Simulation summary

hexagonal GaN, pair made of P incorporated on the N sublattice and F incorporated on the N sublattice, charge +1, spin 1/2, about C1 symmetry, nucleus: Ga with 4 N at 1.94 to 1.95 Å, 3.14 Å from the atom with the most spin by PBEsol on HSE06 geometries (remark: this charge is never the stable one) -> ⁶⁹Ga quadrupolar coupling constant C_Q 4.92 MHz, Voronoi atomic spin population ρ 0.009 electrons